## NiGeTe (R-3m)
r2SCAN+rVV10 results
magnetic moment: 0.00 μ_B/atom

## Ta2VSiC (Cmcm)
DFT-PBE results
calculated density: 11.08 g cm⁻³
E_compound − E_competing phases: 13 meV/atom
cohesive energy of the solid: 7.42 eV per atom
DOS at the Fermi level: 0.51 per eV per atom

## Na4Fe7O12 (C2)
r2SCAN+U results
mean atomic volume: 10.8 A^3/atom

## PtI3Cl (Cc)
DFT-r2SCAN results
mean atomic volume: 37.0 A^3/atom

## BaLu2ZnO5 (Imm2)
DFT-r2SCAN results
heat of formation: -3.11 eV per atom

## Y2Zr4CN2 (P-3m1)
rev-vdW-DF2 results
calculated density: 6.05 g cm⁻³
E_compound − E_competing phases: 89 meV/atom
DOS at the Fermi level: 0.71 per eV per atom

## La3MgGaS7 (P63)
DFT-HSE06 results
computed direct gap E_g^dir: 3.60 eV
calculated density: 4.41 g cm⁻³
E_compound − E_competing phases: -12 meV/atom

## TlI (Cmcm)
r2SCAN+rVV10 results
calculated density: 7.20 g cm⁻³
E_compound − E_competing phases: -326 meV/atom
cohesive energy of the solid: 2.63 eV per atom
experimental value: density = 7.1 g/cm³ (yellow rhombic), cohesive energy = 2.1 eV per atom

## LiMnFeO3 (C2221)
DFT-r2SCAN results
calculated density: 3.99 g cm⁻³
E_compound − E_competing phases: 11 meV/atom
cohesive energy of the solid: 4.92 eV per atom

## NiI4 (C2/m)
DFT-HSE06 results
computed direct gap E_g^dir: 0.80 eV

## Y3Au7In2 (I4/mmm)
DFT-r2SCAN results
shear modulus of elasticity: 18 GPa
tensile modulus: 51 GPa

## KAlSiS4 (I222)
TASK results
computed band gap: 5.06 eV